r2SCAN gives Ba2LaZn2TaO8 (space group P4/mmm) an effective mass of conduction electrons within the a–b plane of 0.31 m_0.
r2SCAN gives monoclinic Cu2 O4 Tl1 (space group C2/c, No. 15) an electron effective mass m_e* at 3° to [10−1] of 0.68 m_0, an effective mass of electrons along the crystallographic b axis of 0.71 m_0 and an electron effective mass m_e* at 22° from the (001) normal of 3.9 m_0.
r2SCAN+U gives triclinic Ca2 Cr1 O6 W1 (space group P-1, No. 2) an electron effective mass m_e* at 20° to [1−1−1] of 0.56 m_0, an electron effective mass in a direction tilted 20 degrees from the a axis of 0.62 m_0 and an electron effective mass m* along a direction tilted 26° from the reciprocal axis b* of 27 m_0.
r2SCAN predicts that RbKPuO4 (space group Cmcm) has an electron effective mass along the a axis of 1.3 m_0 and an electron effective mass along c of 2.8 m_0.
r2SCAN+U gives Mg14MnFeO16 (space group P4/mmm) an electron effective mass along c of 29 m_0.
r2SCAN gives trigonal O6 Sn1 Ti2 (space group P-31m, No. 162) an effective mass of conduction electrons within the a–b plane of 0.81 m_0 and an electron effective mass along c of 1.2 m_0.
r2SCAN+rVV10 predicts that Bi2SnS4 (space group R-3m) has an effective mass of conduction electrons within the a–b plane of 0.18 m_0 and an electron effective mass along c of 22 m_0.
r2SCAN gives rhombohedral At1 Fr1 O6 Sr2 (space group R3, No. 146) an effective mass of conduction electrons within the a–b plane of 0.95 m_0 and an electron effective mass along c of 1.0 m_0.
r2SCAN+rVV10 predicts that orthorhombic Br1 O2 Pa1 (space group Cmcm, No. 63) has an electron effective mass along c of 8.4 m_0 and an electron effective mass along the a axis of 15 m_0.
r2SCAN+U gives tetragonal Ba2 O6 W1 Y1 (space group P4₂/m, No. 84) an effective mass of conduction electrons within the a–b plane of 0.53 m_0 and an electron effective mass along c of 14 m_0.
r2SCAN gives tetragonal Hf1 Mn2 S4 (space group P4₁22, No. 91) an effective mass of conduction electrons within the a–b plane of 0.42 m_0 and an electron effective mass along c of 0.38 m_0.
r2SCAN+rVV10 predicts that triclinic Nd1 P1 Se4 (space group P-1, No. 2) has an electron effective mass m_e* at 11° to [110] of 0.62 m_0, an electron effective mass m_e* at 17° to [1−10] of 0.72 m_0 and an electron effective mass in a direction tilted 16 degrees from the c axis of 2.3 m_0.
r2SCAN gives KNa3H4 (space group I4/mmm) an effective mass of conduction electrons within the a–b plane of 0.51 m_0 and an electron effective mass along c of 0.49 m_0.
r2SCAN gives orthorhombic Ca5 N5 Nb1 (space group Pbcm, No. 57) an effective mass of electrons along the crystallographic b axis of 0.40 m_0, an electron effective mass along c of 0.42 m_0 and an electron effective mass along the a axis of 0.58 m_0.
r2SCAN+rVV10 gives monoclinic Pb2 Rb2 S1 Se2 (space group C2/m, No. 12) an electron effective mass along c of 0.24 m_0, an electron effective mass m* parallel to the reciprocal axis a* of 1.1 m_0 and an effective mass of electrons along the crystallographic b axis of 1.3 m_0.
r2SCAN+rVV10 gives C11H8Br2N4 (space group Cc) an effective mass of electrons along the crystallographic b axis of 3.1 m_0 and an electron effective mass in a direction tilted 15 degrees from the a axis of 17 m_0.
r2SCAN+rVV10 predicts that monoclinic HgC₂NH₈Br₃ (space group P2₁/m, No. 11) has an effective mass of electrons along the crystallographic b axis of 0.82 m_0, an electron effective mass in a direction tilted 15 degrees from the c axis of 0.99 m_0 and a m_e* at 15° from the (100) plane normal of 1.4 m_0.
r2SCAN predicts that monoclinic Ag2 S3 Si1 (space group P2₁/c, No. 14) has a m_e* at 9° from the (100) plane normal of 0.26 m_0, an effective mass of electrons along the crystallographic b axis of 0.28 m_0 and an electron effective mass in a direction tilted 9 degrees from the c axis of 0.31 m_0.
r2SCAN+U predicts that TlMn2SnO6 (space group P1) has an electron effective mass m_e* at 15° to [1−10] of 0.30 m_0, an electron effective mass m_e* at 19° from the (001) normal of 0.31 m_0 and an electron effective mass m_e* at 12° to [110] of 0.33 m_0.
r2SCAN+U+rVV10 gives PbMnVCl6 (space group P-31c) an effective mass of conduction electrons within the a–b plane of 1.4 m_0 and an electron effective mass along c of 0.93 m_0.
r2SCAN+rVV10 predicts that monoclinic Nd(NO₃)(SO₄)·3H₂O (space group P2₁/m, No. 11) has an effective mass of electrons along the crystallographic b axis of 2.6 m_0 and an electron effective mass along the a axis of 6.8 m_0.
r2SCAN predicts that RbSc(SeO4)2 (space group P-3) has an effective mass of conduction electrons within the a–b plane of 1.6 m_0 and an electron effective mass along c of 32 m_0.
r2SCAN+U+rVV10 predicts that monoclinic As2 B1 Fe1 O6 (space group C2/c, No. 15) has an electron effective mass in a direction tilted 3 degrees from the c axis of 10 m_0 and an effective mass of electrons along the crystallographic b axis of 27 m_0.
r2SCAN+U predicts that tetragonal F6 Fe1 Fr2 (space group I4/mmm, No. 139) has an effective mass of conduction electrons within the a–b plane of 11 m_0 and an electron effective mass along c of 8.2 m_0.
r2SCAN predicts that GdCu2O4 (space group I41/a) has an effective mass of conduction electrons within the a–b plane of 1.3 m_0 and an electron effective mass along c of 0.89 m_0.
r2SCAN+rVV10 gives hexagonal Cl2 H1 La1 (space group P6₃/mmc, No. 194) an effective mass of conduction electrons within the a–b plane of 2.8 m_0 and an electron effective mass along c of 9.2 m_0.
r2SCAN gives Sr2(OH)2BrCl (space group P3m1) an effective mass of conduction electrons within the a–b plane of 0.41 m_0 and an electron effective mass along c of 0.40 m_0.
r2SCAN predicts that orthorhombic K1 Lu1 Mo2 O8 (space group Pbcn, No. 60) has an electron effective mass along c of 3.7 m_0, an electron effective mass along the a axis of 3.8 m_0 and an effective mass of electrons along the crystallographic b axis of 22 m_0.
r2SCAN+rVV10 predicts that rhombohedral Cl6 In2 Rb1 Sc1 (space group R-3, No. 148) has an effective mass of conduction electrons within the a–b plane of 5.5 m_0 and an electron effective mass along c of 3.5 m_0.
r2SCAN+rVV10 gives monoclinic C₁₂H₁₈N₂O₂ (space group P2₁/c, No. 14) a m_e* at 3° from the (100) plane normal of 8.1 m_0, an effective mass of electrons along the crystallographic b axis of 19 m_0 and an electron effective mass in a direction tilted 3 degrees from the c axis of 20 m_0.
r2SCAN+rVV10 gives orthorhombic Ag1 Cu2 I4 Rb1 (space group I222, No. 23) an electron effective mass along the a axis of 0.29 m_0, an effective mass of electrons along the crystallographic b axis of 0.53 m_0 and an electron effective mass along c of 0.57 m_0.
r2SCAN+rVV10 predicts that Fr2K5O2Br3 (space group I4/mmm) has an effective mass of conduction electrons within the a–b plane of 0.36 m_0 and an electron effective mass along c of 0.40 m_0.